First-principles data

r2SCAN+U run on CoFr2O3 (Cmcm, No. 63) finished: electron band mass = 13.00 m0
r2SCAN run on Sc2MnSe4 (C2/m, No. 12) finished: electron band mass = 0.77 m0
r2SCAN+rVV10 run on ScY2K3Se6 (C2/m, No. 12) finished: electron band mass = 0.65 m0
r2SCAN+rVV10 run on C10H14GeN6O4 (C2/c, No. 15) finished: electron band mass = 3.50 m0
r2SCAN+rVV10 run on Fr2NaLuCl6 (Fm-3m) finished: electron band mass = 1.50 m0
r2SCAN+rVV10 run on C2H8NO2P (P21/c) finished: electron band mass = 0.89 m0
r2SCAN run on Np2ScRb3O9 (P-3m1, No. 164) finished: electron band mass = 4.80 m0
r2SCAN+rVV10 run on AcYLi2Te4 (P2/m, No. 10) finished: electron band mass = 0.45 m0
r2SCAN run on PdSrBaO3 (C2/m, No. 12) finished: electron band mass = 0.50 m0
r2SCAN+rVV10 run on rock salt barium polonide finished: electron band mass = 0.37 m0
r2SCAN+U run on Mn3CoMgO8 (C2/m, No. 12) finished: electron band mass = 2.10 m0
r2SCAN run on Ta3NdO9 (P2_1/m, No. 11) finished: electron band mass = 0.97 m0
r2SCAN+rVV10 run on Mg2Ba2P3 (C2/m, No. 12) finished: electron band mass = 0.63 m0
r2SCAN+rVV10 run on AuAgRb4Sb2 (C2/m, No. 12) finished: electron band mass = 0.41 m0
r2SCAN+rVV10 run on ScBi2Rb3Se6 (C2/m, No. 12) finished: electron band mass = 0.51 m0
r2SCAN+rVV10 run on C9H3BCl4F2N2 (P-1) finished: electron band mass = 6.10 m0
r2SCAN run on Au2Ga2Se3S (C2) finished: electron band mass = 0.38 m0
r2SCAN+rVV10 run on UAgSr2S5 (Cmc2_1, No. 36) finished: electron band mass = 10.00 m0
r2SCAN run on MnCeLi2S4 (Imma, No. 74) finished: electron band mass = 22.00 m0
r2SCAN+rVV10 run on C10H22O2 (P2_1/c, No. 14) finished: electron band mass = 3.40 m0
r2SCAN run on CdB5O7F3 (Cmc2_1, No. 36) finished: electron band mass = 1.10 m0
r2SCAN+U run on Ca2MnO4 (I4/mmm) finished: electron band mass = 0.43 m0
r2SCAN run on Lu2PuO6 (Immm) finished: electron band mass = 11.00 m0
r2SCAN+rVV10 run on RuTlCl6 (C2/c, No. 15) finished: electron band mass = 2.90 m0
r2SCAN+rVV10 run on palladium(IV) oxide (P6_3mc, No. 186) finished: electron band mass = 0.84 m0
r2SCAN+rVV10 run on PdCs2Se2 (Immm, No. 71) finished: electron band mass = 1.30 m0
r2SCAN run on Sn2CaCs3F9 (P-3m1, No. 164) finished: electron band mass = 1.40 m0
r2SCAN+U run on Fe2SmBaO5 (P4/mmm, No. 123) finished: electron band mass = 7.70 m0
r2SCAN run on Cd2Rb3SbO6 (C2/m, No. 12) finished: electron band mass = 0.33 m0
r2SCAN+rVV10 run on C16H20AuN4NaO4S6 (P-1, No. 2) finished: electron band mass = 1.90 m0
r2SCAN run on MgNa2GeS4 (I-4, No. 82) finished: electron band mass = 1.00 m0
r2SCAN+rVV10 run on RbTl2In3Cl6 (C2/m) finished: electron band mass = 0.46 m0